First-principles data

Crystal, Space group, Case, Method, Remark, Result
In2ScN3, "P-3m1, trigonal", -1% biaxial strain parallel to (0001), DFT-r2SCAN, -, strain energy 3.731 meV per atom; average of the two in-plane principal stresses (tension taken as positive) -4.573 GPa
In3AuAs2Te2, "P-4m2, tetragonal", [110]–[001] shear strain: +6.75%, BEEF-vdW, -, strain energy 10.25 meV per atom; shearing stress 1.485 GPa
Al5BN6, "P31m, trigonal", +3% uniaxial strain parallel to [0001], DFT-r2SCAN, -, strain energy 10.01 meV per atom; uniaxial normal stress (compression negative) 11.58 GPa
Mg2Al2Te4Se, P-3m1, +0.5% uniaxial strain along [1-100], r²SCAN+rVV10, -, strain energy 0.143 meV per atom; uniaxial normal stress (compression negative) 0.309 GPa
In2Ga4PAs5, Pmm2, "-3.6% uniaxial strain along [001], other dimensions held", DFT (LDA), -, strain energy 10.49 meV per atom; uniaxial normal stress (compression negative) -4.034 GPa
In3Pd2, "P-3m1, trigonal", +2.4% uniaxial strain parallel to [0001], optB88-vdW, doubtful, strain energy 3.633 meV per atom
Zn4BeS3Te2, "R3m, rhombohedral", "under biaxial strain of +2% in the (10-10) plane, other dimensions fixed", DFT-PBEsol, -, strain energy 8.011 meV per atom; average of the two in-plane principal stresses (tension taken as positive) 2.845 GPa
RbCsSbF5, "Amm2, orthorhombic", +1.6% biaxial strain parallel to (100), DFT-r2SCAN, -, strain energy 0.854 meV per atom; average of the two in-plane principal stresses (tension taken as positive) 0.409 GPa
CuNaC2, "P4/mmm, tetragonal", +1% uniaxial strain parallel to [100], rev-vdW-DF2, -, strain energy 0.146 meV per atom; uniaxial normal stress (compression negative) 0.387 GPa
Ga7InSe6S2, "P3m1, trigonal", +1% uniaxial strain parallel to [11-20], r²SCAN+D3(BJ)-ATM, -, strain energy 0.689 meV per atom; uniaxial normal stress (compression negative) 0.882 GPa
AlAg2BS4, "I-4, tetragonal", "under biaxial strain of +1.5% in the (001) plane, other dimensions fixed", DFT-r2SCAN, -, strain energy 4.654 meV per atom; average of the two in-plane principal stresses (tension taken as positive) 2.550 GPa
zinc-blende HgSe, F-43m, -3% biaxial strain in the (111) plane, SCAN, -, strain energy 13.65 meV per atom; average of the two in-plane principal stresses (tension taken as positive) -2.457 GPa